First-principles data

[r²SCAN] ScY2N3 (#164), T = 600 K: median free path (heat carriers) = 7.3 nm, median speed (heat carriers) = 4.0 km/s, median lifetime (heat carriers) = 1.9 ps
[HSE06] Ba2Cu2O3 (C2/m): electronic permittivity = 3.74, refractive index = 1.93, birefringence = 0.027, reflectance below the gap = 0.101, electronic polarisability = 16.8 Å³ per formula unit
[r²SCAN] ZrLaF7 (#4): isochoric specific heat at 298 K = 0.536 J/(g K)
[r²SCAN] Cr2AgYO8 (#82): formation energy = -2.1 eV per atom
[r²SCAN] Sr2SnO2Se2 (C2/m): rms displacement along one axis at 298 K (Sr) = 0.097 Å, rms displacement along one axis at 298 K (Sn) = 0.091 Å, rms displacement along one axis at 298 K (O) = 0.095 Å, rms displacement along one axis at 298 K (Se) = 0.100 Å
[HSE06+SOC] YCuSnSe2S (Cmcm), electrons: Seebeck coefficient at 600 K (doping 1e+18 per cm³) = -706 μV/K, Seebeck coefficient at 600 K (doping 1e+19 per cm³) = -508 μV/K, Seebeck coefficient at 600 K (doping 1e+20 per cm³) = -311 μV/K, Seebeck coefficient at 600 K (doping 1e+21 per cm³) = -125 μV/K
[r2SCAN+U] VO2 (#12) (remark: has imaginary modes): most imaginary phonon frequency = -562 cm-1, highest phonon frequency = 869 cm-1
[HSE06+SOC] InNaS2 (#166), valence-band holes: Seebeck coefficient at 300 K (doping 1e+18 per cm³) = 693 μV/K, Seebeck coefficient at 300 K (doping 1e+19 per cm³) = 495 μV/K, Seebeck coefficient at 300 K (doping 1e+20 per cm³) = 299 μV/K, Seebeck coefficient at 300 K (doping 1e+21 per cm³) = 121 μV/K